r2SCAN+rVV10 with HSE06 band edges run on hexagonal BaAgAs (#194), Ag monovacancy (VAg), at the chemical potential limit most favorable to the defect finished: E_form at the VBM (q = 0) = 0.12 eV, E_form at the VBM (q = -1) = 0.13 eV